Simulation summary

HSE gives calcite-type NNaO₃ a computed energy gap of 5.08 eV. r²SCANh predicts that O₈Pb₂Ti₃ (P2₁/m) has a computed energy gap of 3.42 eV.